Computed values

ordered Ba0.5Sr0.5AuP (P-3m1) by DFT-r2SCAN → computed energy gap 0.00 eV